Computed values

## Nb₂LaO₆ (space group C2/m, No. 12), (010) slab, 8.1 Å slab
PBEsol results
surface energy per unit area: 0.82 J/m^2

## Bi₂GaIn₈ (space group Immm, No. 71), (001) slab, 8.1 Å slab
PET-OMAD-S (machine-learned potential) results
surface energy per unit area: 0.44 J/m^2